When In6Al3GaP10 in Pm is calculated with SevenNet-l3i5 (machine-learned potential), the ΔH_mix relative to In₃Al₂P₅ (R3m) and In₃Ga₂P₅ (R3m) is -0.683 meV atom⁻¹.
We ran PBE0-1/3 on monoclinic ordered In₀.₆Al₀.₁Ga₀.₃P in #6 (remark: doubtful: it includes the strain energy of another functional's geometry) and found that its ΔH_mix relative to In₃Al₂P₅ (R3m) and In₃Ga₂P₅ (R3m) is 0.157 meV atom⁻¹.